DFT results

compound  space group  case  theory  ionization potential [eV]
Y2AlCrO6  P21/c  (10-1) surface, ending in 2 O over O, from the bulk band edges  HSE06  6.3
Cu₂CdSiSe₃S  Cm  (112̄) surface, Se termination above Si, from the bulk band edges  HSE06  5.7